Calculated properties

the fifth transition state in the aqueous cleavage of the Si-N bond of SiF3-NHSiH3 (a cluster model of silicon nitride) by water (helped by ethylenediamine), 3 further explicit waters, etchant at 1 mol/L, associative path; at this point: Si-N breaks
functional: ωB97M-V/SMD//B3LYP-D4
Wiberg bond order between the central Si and the leaving N: 0.23
IAO-derived charge of the silicon center: 1.98 e
IAO partial charge of the leaving nitrogen atom: -0.97 e

the second intermediate in the aqueous cleavage of the Si-N bond of Si(OH)2-NH in the ring Si(OH)2NH(SiH2NH)3 (a cluster model of silicon nitride) by water (helped by H3PO4), 3 further explicit waters, etchant at 1 mol/L, associative path; at this point: adduct
functional: ωB97M-V/SMD//B3LYP-D4
Wiberg bond order between the central Si and the leaving N: 0.39
IAO-derived charge of the silicon center: 1.80 e
IAO partial charge of the leaving nitrogen atom: -0.94 e

first intermediate in the aqueous cleavage of the Si-N bond of Si(NH2)2(OH)-NHSiH3 (a cluster model of silicon nitride) by acetic acid, 3 further explicit waters, etchant at 1 mol/L, associative path; at this point: adduct
functional: ωB97M-V/SMD//B3LYP-D4
Wiberg bond order between the central Si and the leaving N: 0.76
IAO-derived charge of the silicon center: 1.77 e
IAO partial charge of the leaving nitrogen atom: -1.19 e

second activated complex in the rupture of the Si–N bond of Si(NH2)(OH)2–N(SiH3)2 (a cluster mimicking silicon nitride) by OH⁻ in aqueous medium, 3 further explicit waters, etchant at 1 mol/L, associative path; at this point: H transfer
functional: ωB97M-V/SMD//B3LYP-D4
Wiberg bond order between the central Si and the leaving N: 0.66
IAO-derived charge of the silicon center: 1.78 e
IAO partial charge of the leaving nitrogen atom: -1.33 e

fourth transition state in the aqueous cleavage of the Si-N bond of SiH(NH2)2-NHSiH3 (a cluster model of hydrogen-rich nitride or polysilazane) by HF, 3 further explicit waters, etchant at 1 mol/L, associative path; at this point: H transfer
functional: ωB97M-V/SMD//B3LYP-D4
Wiberg bond order between the central Si and the leaving N: 0.51
IAO-derived charge of the silicon center: 1.56 e
IAO partial charge of the leaving nitrogen atom: -1.02 e

second transition state in the aqueous cleavage of the Si-N bond of Si(NH2)2-NH in the ring Si(NH2)2NH(SiH2NH)2 (a cluster model of silicon nitride) by water, 3 further explicit waters, in pure water, associative path; at this point: H transfer
functional: ωB97M-V/SMD//B3LYP-D4
Wiberg bond order between the central Si and the leaving N: 0.52
IAO-derived charge of the silicon center: 1.73 e
IAO partial charge of the leaving nitrogen atom: -1.05 e

the third intermediate in the aqueous cleavage of the Si-N bond of Si(NH2)3-NHSi(NH2)3 (a cluster model of silicon nitride) by OH⁻, 3 further explicit waters, etchant at 1 mol/L, associative path; at this point: adduct
functional: ωB97M-V/SMD//B3LYP-D4
Wiberg bond order between the central Si and the leaving N: 0.48
IAO-derived charge of the silicon center: 1.71 e
IAO partial charge of the leaving nitrogen atom: -0.98 e
Si–O Wiberg index for the newly created bond: 0.72

the third transition state in the aqueous cleavage of the Si-N bond of SiF3-N(SiH3)2 (a cluster model of silicon nitride) by HO2⁻ (keeping its O-O bond), 3 further explicit waters, etchant at 1 mol/L, associative path; at this point: 4 H transfers
functional: ωB97M-V/SMD//B3LYP-D4
Wiberg bond order between the central Si and the leaving N: 0.51
IAO-derived charge of the silicon center: 1.89 e
IAO partial charge of the leaving nitrogen atom: -1.29 e

fifth transition state in the aqueous cleavage of the Si-N bond of Si(NH2)3-NHSiH3 (a cluster model of silicon nitride) by H2SO4, 3 further explicit waters, etchant at 1 mol/L, its parts already together, associative path; at this point: H transfer
functional: ωB97M-V/SMD//B3LYP-D4
Wiberg bond order between the central Si and the leaving N: 0.55
IAO-derived charge of the silicon center: 1.71 e
IAO partial charge of the leaving nitrogen atom: -1.01 e

fourth intermediate in the aqueous cleavage of the Si-N bond of Si(NH2)3-NHSiF3 (a cluster model of silicon nitride) by HF with H3O⁺, 3 further explicit waters, etchant at 1 mol/L, its parts already together, associative path; at this point: adduct
functional: ωB97M-V/SMD//B3LYP-D4
Wiberg bond order between the central Si and the leaving N: 0.62
IAO-derived charge of the silicon center: 1.79 e
IAO partial charge of the leaving nitrogen atom: -1.22 e

seventh intermediate in the aqueous cleavage of the Si-N bond of SiH(NH2)2-NHSiH3 (a cluster model of hydrogen-rich nitride or polysilazane) by water (helped by H3PO4), 3 further explicit waters, etchant at 1 mol/L, associative path; at this point: adduct
functional: ωB97M-V/SMD//B3LYP-D4
Wiberg bond order between the central Si and the leaving N: 0.43
IAO-derived charge of the silicon center: 1.52 e
IAO partial charge of the leaving nitrogen atom: -0.95 e
Si–O Wiberg index for the newly created bond: 0.75

third intermediate in the aqueous cleavage of the Si-N bond of Si(NH2)3-NHSiH3 (a cluster model of silicon nitride) by HF with HCl, 3 further explicit waters, etchant at 1 mol/L, its parts already together, associative path; at this point: adduct
functional: ωB97M-V/SMD//B3LYP-D4
Wiberg bond order between the central Si and the leaving N: 0.67
IAO-derived charge of the silicon center: 1.78 e
IAO partial charge of the leaving nitrogen atom: -1.19 e

third intermediate in the aqueous cleavage of the Si-N bond of Si(OH)3-NH2 (a cluster model of silicon nitride) by water, 6 further explicit waters, in pure water, associative path; at this point: adduct
functional: ωB97M-V/SMD//B3LYP-D4
Wiberg bond order between the central Si and the leaving N: 0.41
IAO-derived charge of the silicon center: 1.86 e
IAO partial charge of the leaving nitrogen atom: -0.76 e

third intermediate in the aqueous cleavage of the Si-N bond of Si(NH2)F2-N(SiH3)2 (a cluster model of silicon nitride) by OH⁻, 3 further explicit waters, etchant at 1 mol/L, associative path; at this point: adduct
functional: ωB97M-V/SMD//B3LYP-D4
Wiberg bond order between the central Si and the leaving N: 0.57
IAO-derived charge of the silicon center: 1.84 e
IAO partial charge of the leaving nitrogen atom: -1.32 e

first intermediate in the aqueous cleavage of the Si-N bond of SiF2-NH in the ring SiF2NH(SiH2NH)2 (a cluster model of silicon nitride) by water, 3 further explicit waters, in pure water, associative path; at this point: adduct
functional: ωB97M-V/SMD//B3LYP-D4
Wiberg bond order between the central Si and the leaving N: 0.76
IAO-derived charge of the silicon center: 1.89 e
IAO partial charge of the leaving nitrogen atom: -1.20 e
Si–O Wiberg index for the newly created bond: 0.35

3rd TS of Si-N scission in SiCN wet etching (etchant H3PO4, water solvent, cluster model Si(NH2)3-N(CH3)SiH3), 3 further explicit waters, etchant at 1 mol/L, associative path; at this point: 2 H transfers
functional: ωB97M-V/SMD//B3LYP-D4
Wiberg bond order between the central Si and the leaving N: 0.45
IAO-derived charge of the silicon center: 1.73 e
IAO partial charge of the leaving nitrogen atom: -0.79 e

the fifth intermediate in the aqueous cleavage of the Si-N bond of Si(NH2)2F-NHSiH3 (a cluster model of silicon nitride) by H2O2 (keeping its O-O bond), 3 further explicit waters, etchant at 1 mol/L, associative path; at this point: adduct
functional: ωB97M-V/SMD//B3LYP-D4
Wiberg bond order between the central Si and the leaving N: 0.65
IAO-derived charge of the silicon center: 1.79 e
IAO partial charge of the leaving nitrogen atom: -1.20 e

the fifth transition state in the aqueous cleavage of the Si-N bond of SiF3-N(SiH3)2 (a cluster model of silicon nitride) by F⁻ with NH4⁺, 3 further explicit waters, etchant at 1 mol/L, its parts already together, associative path; at this point: Si-N breaks
functional: ωB97M-V/SMD//B3LYP-D4
Wiberg bond order between the central Si and the leaving N: 0.12
IAO-derived charge of the silicon center: 2.00 e
IAO partial charge of the leaving nitrogen atom: -1.15 e

third intermediate in the aqueous cleavage of the Si-N bond of Si(NH2)3-NHSiH3 (a cluster model of silicon nitride) by water (helped by H3PO4), 3 further explicit waters, etchant at 1 mol/L, associative path; at this point: adduct
functional: ωB97M-V/SMD//B3LYP-D4
Wiberg bond order between the central Si and the leaving N: 0.78
IAO-derived charge of the silicon center: 1.74 e
IAO partial charge of the leaving nitrogen atom: -1.18 e
Si–O Wiberg index for the newly created bond: 0.72

intermediate 2 of the aqueous Si(NH2)3-NHSiH3 + NH2O⁻ reaction (silicon nitride cluster model, Si–N cleavage), 3 further explicit waters, etchant at 1 mol/L, associative path; at this point: adduct
functional: ωB97M-V/SMD//B3LYP-D4
Wiberg bond order between the central Si and the leaving N: 0.35
IAO-derived charge of the silicon center: 1.71 e
IAO partial charge of the leaving nitrogen atom: -0.97 e
Si–O Wiberg index for the newly created bond: 0.56

the fourth transition state in the aqueous cleavage of the Si-N bond of Si(NH2)2(OH)-NHSiH3 (a cluster model of silicon nitride) by HF with H3O⁺, 3 further explicit waters, etchant at 1 mol/L, its parts already together, associative path; at this point: 3 H transfers
functional: ωB97M-V/SMD//B3LYP-D4
Wiberg bond order between the central Si and the leaving N: 0.61
IAO-derived charge of the silicon center: 1.80 e
IAO partial charge of the leaving nitrogen atom: -1.16 e

the third transition state in the aqueous cleavage of the Si-N bond of Si(NHSiH3)2(OH)-NHSiH3 (a cluster model of silicon nitride) by water (helped by H2SO4), 3 further explicit waters, etchant at 1 mol/L, its parts already together, associative path; at this point: 2 H transfers
functional: ωB97M-V/SMD//B3LYP-D4
Wiberg bond order between the central Si and the leaving N: 0.53
IAO-derived charge of the silicon center: 1.76 e
IAO partial charge of the leaving nitrogen atom: -0.94 e

second intermediate in the aqueous cleavage of the Si-N bond of Si(NH2)F2-NH2 (a cluster model of silicon nitride) by acid hydrolysis with H3O⁺, 3 further explicit waters, etchant at 1 mol/L, associative path; at this point: adduct
functional: ωB97M-V/SMD//B3LYP-D4
Wiberg bond order between the central Si and the leaving N: 0.43
IAO-derived charge of the silicon center: 1.94 e
IAO partial charge of the leaving nitrogen atom: -0.78 e
Si–O Wiberg index for the newly created bond: 0.70

second activated complex in the rupture of the Si–N bond of Si(OH)3–NH2 (a cluster mimicking silicon nitride) by HF2⁻ in aqueous medium, 3 further explicit waters, etchant at 1 mol/L, associative path; at this point: Si-N breaks
functional: ωB97M-V/SMD//B3LYP-D4
Wiberg bond order between the central Si and the leaving N: 0.17
IAO-derived charge of the silicon center: 1.94 e
IAO partial charge of the leaving nitrogen atom: -0.82 e

the third intermediate in the aqueous cleavage of the Si-N bond of Si(NH2)2(OH)-NHSiH3 (a cluster model of silicon nitride) by HF, 3 further explicit waters, etchant at 1 mol/L, associative path; at this point: adduct
functional: ωB97M-V/SMD//B3LYP-D4
Wiberg bond order between the central Si and the leaving N: 0.76
IAO-derived charge of the silicon center: 1.79 e
IAO partial charge of the leaving nitrogen atom: -1.19 e

third TS of HF2⁻-induced Si–N bond scission in aqueous Si(NH2)2F-NHSiH3 (a molecular model of silicon nitride), 3 further explicit waters, etchant at 1 mol/L, associative path; at this point: H transfer
functional: ωB97M-V/SMD//B3LYP-D4
Wiberg bond order between the central Si and the leaving N: 0.51
IAO-derived charge of the silicon center: 1.86 e
IAO partial charge of the leaving nitrogen atom: -1.04 e

intermediate in the aqueous cleavage of the Si-N bond of SiH-NH at a corner of the cage Si4(NH)6, whose other corners bear H (a cluster model of silicon nitride) by HF, 3 further explicit waters, etchant at 1 mol/L, associative path; at this point: adduct
functional: ωB97M-V/SMD//B3LYP-D4
Wiberg bond order between the central Si and the leaving N: 0.30
IAO-derived charge of the silicon center: 1.54 e
IAO partial charge of the leaving nitrogen atom: -0.97 e
Si–F Wiberg index for the newly created bond: 0.49

the second intermediate in the aqueous cleavage of the Si-N bond of Si(NHSiH3)2(NH2)-NHSiH3 (a cluster model of silicon nitride) by HF, 3 further explicit waters, etchant at 1 mol/L, associative path; at this point: adduct
functional: ωB97M-V/SMD//B3LYP-D4
Wiberg bond order between the central Si and the leaving N: 0.40
IAO-derived charge of the silicon center: 1.75 e
IAO partial charge of the leaving nitrogen atom: -0.95 e
Si–F Wiberg index for the newly created bond: 0.45

third intermediate in the aqueous cleavage of the Si-N bond of Si(NHSiH3)2F-NHSiH3 (a cluster model of silicon nitride) by NH3, 3 further explicit waters, etchant at 1 mol/L, associative path; at this point: adduct
functional: ωB97M-V/SMD//B3LYP-D4
Wiberg bond order between the central Si and the leaving N: 0.40
IAO-derived charge of the silicon center: 1.74 e
IAO partial charge of the leaving nitrogen atom: -0.92 e
Si–O Wiberg index for the newly created bond: 0.54

the third intermediate in the aqueous cleavage of the Si-N bond of Si(NH2)3-N(CH3)2 (a cluster model of SiCN) by water (helped by H3PO4), 3 further explicit waters, etchant at 1 mol/L, associative path; at this point: adduct
functional: ωB97M-V/SMD//B3LYP-D4
Wiberg bond order between the central Si and the leaving N: 0.43
IAO-derived charge of the silicon center: 1.71 e
IAO partial charge of the leaving nitrogen atom: -0.47 e

sixth intermediate in the aqueous cleavage of the Si-N bond of Si(NHSiH3)2F-NHSiH3 (a cluster model of silicon nitride) by water (helped by H2SO4), 3 further explicit waters, etchant at 1 mol/L, its parts already together, associative path; at this point: adduct
functional: ωB97M-V/SMD//B3LYP-D4
Wiberg bond order between the central Si and the leaving N: 0.83
IAO-derived charge of the silicon center: 1.81 e
IAO partial charge of the leaving nitrogen atom: -1.17 e
Si–O Wiberg index for the newly created bond: 0.69

fourth transition state in the aqueous cleavage of the Si-N bond of Si(NH2)2F-NHSiH3 (a cluster model of silicon nitride) by water (helped by H3PO4), 3 further explicit waters, etchant at 1 mol/L, associative path; at this point: 2 H transfers
functional: ωB97M-V/SMD//B3LYP-D4
Wiberg bond order between the central Si and the leaving N: 0.62
IAO-derived charge of the silicon center: 1.80 e
IAO partial charge of the leaving nitrogen atom: -1.16 e